First-principles data

We ran r2SCAN on intermetallic PrPt4Tl (I4/mmm, tetragonal) and found that its bulk modulus is 57 GPa.

When BPS3 (R-3, rhombohedral) is calculated with r2SCAN+rVV10, the formation energy is -0.40 eV per atom.

When Ni4Co4Ga3O16 (nickel cobalt gallium oxide) (P-4m2, tetragonal) is calculated with r2SCAN, the shear modulus is 74 GPa and the Young's modulus is 197 GPa.

When B10F2Li3V4 (R-3m, rhombohedral) is calculated with r2SCAN, the density is 3.96 g/cm³, the energy above competing phases is 27 meV/atom, the cohesive energy is 5.76 eV/atom and the states at Fermi level is 0.23 per eV per atom.

We ran r2SCAN on B3F12Y (P63/m, hexagonal) and found that its mean surface energy of the equilibrium shape is 0.23 J/m², its share of the equilibrium shape on its main form of face is 52 %, its flatness of the equilibrium shape is 1, its elongation of the equilibrium shape is 1.38, its sphericity of the equilibrium shape is 0.92 and its formation energy of a 5 nm particle is -3.393 eV per atom.

We ran HSE06 on Cl2Hg2O (P-1, triclinic) and found that its theoretical band gap is 2.74 eV.

When Ba13In14OSe12(010) surface (Cm, monoclinic) is calculated with the study of adsorption in HSE06+D4 (starting from r2SCAN+rVV10's structures) (remark: on one of two sides that nearly tie), the adsorption energy of H by HSE06+D4 is 0.53 eV.

When NaO (sodium oxide) (R-3m, rhombohedral) is calculated with r2SCAN, the density is 2.54 g/cm³, the energy above competing phases is 389 meV/atom, the cohesive energy is 2.77 eV/atom and the states at Fermi level is 0.30 per eV per atom. In the lab, NaO (hexagonal, P-62m) shows a density of 2.6 g/cm³.

When BMn5Si3 (P-62m, hexagonal) is calculated with r2SCAN, the density is 5.98 g/cm³, the energy above competing phases is 30 meV/atom, the cohesive energy is 4.38 eV/atom and the states at Fermi level is 0.30 per eV per atom.

When the (100) surface plane of Li2Cr2O7 (lithium chromium oxide) (Fdd2, orthorhombic) is calculated with r2SCAN+rVV10, the semilocal electron affinity is 5.68 eV and the semilocal ionisation energy is 8.20 eV.

We ran r2SCAN on TlV5S10 (thallium vanadium sulfide) (Cm, monoclinic) and found that its formation energy is -1.02 eV per atom.

We ran r2SCAN+rVV10 on Lu2O2Se (P-3m1, trigonal) and found that its magnetic moment is 0.00 μB per atom.